MACE-MPA-0 (machine-learned potential) run on O1 P1 Zr2 (space group R-3m), external pressure of 7.5 GPa finished: average volume per atom = 14.5 Å³/atom
PBE+SOC run on Li-In compound LiIn (space group Pm-3m), fixed RhIn cell finished: near-Fermi-level density of states (DOS, window half-width ≈ 0.2 eV) = 0.257 states/eV per atom, Fermi velocity averaged over the Fermi surface = 12.59 10⁵ m/s